Simulation summary

ωB97X-D3(BJ) predicts that the TS for the homogeneous vapor-phase exchange of ligands that converts HfF4 and BCl3 into HfClF3 and BCl2F (step 2 of 2 on the singlet surface) has a Hf–F distance (bond broken in the reaction) of 2.26 Å, a Mayer bond order of the reaction's scissile Hf–F bond of 0.28, a B–Cl distance (bond broken in the reaction) of 2.16 Å, a Mayer bond order of the reaction's scissile B–Cl bond of 0.56, a Hf-Cl bond distance (bond that forms during the reaction) of 2.48 Å and a Mayer bond order of the Hf–Cl bond formed in the reaction of 0.73. ωB97X-D3(BJ) predicts that the reaction of HfCl3F with HCl to form HfCl4 and HF in the gas phase has a d(Hf-F) for the reacting bond of reactant 1 of 1.89 Å, a Hf–F Mayer bond order in the first reactant (reacting bond) of 1.05, a Hirshfeld charge q_Hf in reactant 1 of 0.76 e, a H–Cl bond length (reacting bond, second reactant) of 1.28 Å and a H–Cl Mayer bond order in the second reactant (reacting bond) of 0.99.